Simulation summary

We ran PBEsol on HSE06 geometries on a W interstitial ($\mathrm{W_{i}}$) in m-HfO$_{2}$ (charge +3, spin 1/2, about C1 symmetry, nucleus: W with 7 O at 2.03 to 2.28 Å and 1 Hf at 2.52 Å, part of the defect and with the most spin) (remark: transition-metal guests' couplings missed their lab check; the orbital term is left out, and may be large; the isotropic part lacks core polarization) and found that its b(¹⁸³W) (hyperfine tensor with A∥ = a + 2b) is 28.5 MHz.